First-principles data

RbAlH<sub>2</sub> (rubidium aluminum hydride) in Cmcm, #63 was studied in HSE06 hybrid DFT, where its theoretical direct gap E<sub>g</sub>^dir equals 1.64 eV.